Computed values

We ran RPBE ΔSCF on r2SCAN+rVV10 geometries on a surface Ir atom (bonded to 9 Ir, and to I of the adsorbate; level with the adsorbate-free surface's top heavy atom; one of 3 alike) beside intact adsorbed HfI4 on bare Ir(111) (coverage 0.98 per nm²) (remark: its lab check passed, but had no case like this; partly dissociated, with a bond stretched by over 18%; at best metastable, as a reacted form is lower) and found that its Ir 4f7/2 XPS peak position on a Fermi-referenced binding-energy scale calibrated with one measured line is 60.41 eV and its ΔBE(Ir 4f7/2) vs. the substrate peak is -0.40 eV.